DFT results

N_2O≡Si• dangling bond with added Cl, near the Si₂N₂O/Si(001) interface, 3.5 Å into the amorphous Si2N2O from interface 1 by DFT-HSE06 (remark: one site in one model; the site was built around H, so may be tight; a lower structure may be missing; not checked against measurements) → binding energy (positive if bound) relative to a free Cl atom (charge 0 before and after) 3.53 eV, binding energy (positive if bound) relative to a free Cl atom (Fermi level at the VBM of Si) 3.53 eV, binding energy (positive if bound) relative to a free Cl atom (Fermi level at mid-gap of Si) 3.53 eV, binding energy (positive if bound) relative to a free Cl atom (Fermi level at the CBM of Si) 3.53 eV